At the DFT-HSE06 level, vanadium incorporated on the Ti sublattice (6-fold site) in NiTi2 (space group Fd-3m) (1 in every 16 substituted) shows a density of states within about 0.4 eV of the Fermi level of 0.598 states/eV per atom.
According to DFT (LDA), Ir_Co (next to 6 Co, 3 Cu and 3 Ni) in Cu2NiCo4 (space group R3m) (6.25% Ir doping) has a density of states within about 0.4 eV of the Fermi level of 1.157 states/eV per atom, a spin polarisation near the Fermi level of -53.04 %, a net spin moment of the cell of 25.37 μB and a largest spin moment on one atom of 1.565 μB.
According to DFT-PBEsol, La_Ba in AlInPd2Ba (space group Cmme) (1 in every 6 substituted) has a density of states within about 0.4 eV of the Fermi level of 0.545 states/eV per atom.
According to DFT-HSE06, Zr_Sr (next to 7 Zn) in Zn3MgSr4 (space group Pmm2) (1 in every 16 substituted) has a density of states within about 0.4 eV of the Fermi level of 0.742 states/eV per atom.
At the WC level, YPtAs (space group P63/mmc) shows a density of states within about 0.4 eV of the Fermi level of 0.267 states/eV per atom.
According to DFT-PBEsol, Al2NiFeIr2Zr2 (space group P-4m2) has a density of states within about 0.4 eV of the Fermi level of 0.523 states/eV per atom, a spin polarisation near the Fermi level of 15.18 % and a largest spin moment on one atom of 0.317 μB.
According to r2SCAN+rVV10, ZnB2CrO6 (space group R-3) (remark: doubtful: the average over energy may be far from the value at the Fermi level itself, and can even change the other way) has a density of states within about 0.4 eV of the Fermi level of 0.200 states/eV per atom and a spin polarisation near the Fermi level of 99.19 %.
At the DFT-HSE06 level, W_Ti^× (14-fold site) in WTi3 (space group Cmcm) (32-atom supercell) shows a density of states within about 0.4 eV of the Fermi level of 0.968 states/eV per atom.
At the DFT-PBEsol level, Pd3Nb13 (space group Amm2) shows a density of states within about 0.4 eV of the Fermi level of 0.889 states/eV per atom.
At the OFR2 level, V_W^× in WNb3 (space group R-3m) (32-atom supercell) shows a density of states within about 0.4 eV of the Fermi level of 1.142 states/eV per atom.
According to SOGGA, Vac_W^× (site 1 of 3) in W3VCN3 (space group P3m1) (32-atom supercell) has a density of states within about 0.4 eV of the Fermi level of 0.403 states/eV per atom.
According to r2SCAN+SOC, a neutral Zr vacancy in ZrAuZn4 (space group P6/mmm) (36-atom cell) has a density of states within about 0.4 eV of the Fermi level of 0.365 states/eV per atom.
According to DFT (LDA), A15 V3Pd (space group Pm-3n) has a density of states within about 0.4 eV of the Fermi level of 1.362 states/eV per atom.
At the DFT-r2SCAN level, Cu substituting for Zn in Sc4Co3Zn (space group P4/mmm) (1 in 4) shows a density of states within about 0.4 eV of the Fermi level of 0.500 states/eV per atom, a spin polarisation near the Fermi level of 13.79 % and a largest spin moment on one atom of 1.198 μB.
According to HSE12s, Ru_P^× (6-fold site) in Ru6ScP4 (space group P-6m2) (33-atom supercell) has a density of states within about 0.4 eV of the Fermi level of 0.318 states/eV per atom.
According to DFT-PBEsol, V_C^× in Ti3MgC (space group Pm-3m) (40-atom supercell) has a density of states within about 0.4 eV of the Fermi level of 0.762 states/eV per atom.
At the LAK level, InPd5Se (space group P4/mmm) shows a density of states within about 0.4 eV of the Fermi level of 0.394 states/eV per atom.
According to DFT (LDA), Mn2SrBaO5 (space group P4/mmm) (remark: not the ground state) has a density of states within about 0.4 eV of the Fermi level of 0.297 states/eV per atom, a spin polarisation near the Fermi level of 25.92 % and a largest spin moment on one atom of 3.394 μB.
According to DFT (LDA), Hf3MgN (space group Cmcm) has a density of states within about 0.4 eV of the Fermi level of 0.613 states/eV per atom.
According to DFT-HSE06, Sc3Ru2Ni (space group P4/mmm) has a density of states within about 0.4 eV of the Fermi level of 0.371 states/eV per atom.
According to SG4, CuPdNi2Mg4 (space group C2/m) has a density of states within about 0.4 eV of the Fermi level of 0.463 states/eV per atom.
According to r2SCAN+SOC, Pb_V in VSi2 (space group P3_212) (1 in every 9 substituted) has a density of states within about 0.4 eV of the Fermi level of 0.417 states/eV per atom.
At the DFT-PBEsol level, V_Pd^× (site 4 of 5) in Pd12MnSb3 (space group P4/mmm) (32-atom supercell) shows a density of states within about 0.4 eV of the Fermi level of 0.458 states/eV per atom, a spin polarisation near the Fermi level of -1.86 %, a net spin moment of the cell of 9.631 μB and a largest spin moment on one atom of 4.093 μB.
At the DFT-HSE06 level, Mg substituting for Ca in Ca2Rh3Pt (space group R-3m) (1 in 8) shows a density of states within about 0.4 eV of the Fermi level of 0.502 states/eV per atom.
According to DFT-HSE06, Ti_V (13-fold site) in a sheet of V3S2 (16.7% Ti doping) has a density of states within about 0.4 eV of the Fermi level of 0.470 states/eV per atom.
According to DFT-PBEsol, Ti3Pt2Ni (space group P21/m) has a density of states within about 0.4 eV of the Fermi level of 0.945 states/eV per atom.
At the DFT-HSE06 level, Ag_Pd in RhPdBaGe2 (space group I-4m2) (1 in every 5 substituted) shows a density of states within about 0.4 eV of the Fermi level of 0.498 states/eV per atom.
According to DFT-PBEsol, Cd_Pd in CdI2-type PdTe2 (5.56% Cd doping) has a density of states within about 0.4 eV of the Fermi level of 0.483 states/eV per atom.
According to BEEF-vdW, N_O in PtCs3O4 (space group I4/mmm) (1 in every 16 substituted) has a density of states within about 0.4 eV of the Fermi level of 0.905 states/eV per atom.
At the LAK level, Ru_Ga^× in GaRu (space group P4/mmm) (32-atom simulation cell, -1.5% equibiaxial strain parallel to (001)) shows a density of states within about 0.4 eV of the Fermi level of 0.824 states/eV per atom.
According to HSE12s, S_P in Fe2SrP4 (space group I4/mmm) (1 in every 16 substituted) (remark: doubtful: the cell isn't fully relaxed) has a density of states within about 0.4 eV of the Fermi level of 0.301 states/eV per atom.
At the r2SCAN+rVV10 level, Ni9Pt2Fe (space group P4/mmm) shows a density of states within about 0.4 eV of the Fermi level of 0.914 states/eV per atom, a spin polarisation near the Fermi level of -66.17 % and a largest spin moment on one atom of 3.195 μB.